According to DFT (PBE), orthorhombic Hf2CoNi3Si4 in C222 ((001)-plane biaxial strain: -1.5%) has a magnetic moment per atom of 0.1 μB/atom.

At the DFT (PBE) level, a 2D sheet of vanadium(III) oxybromide shows a magnetic moment per atom of 0.7 μB/atom.

According to DFT (PBEsol), Fe7Co in Im-3m (+1.2% biaxial strain in the (001) plane) has a magnetic moment per atom of 2.2 μB/atom.

According to r2SCAN meta-GGA, DyAl in Pm-3m has a magnetic moment per atom of 2.4 μB/atom.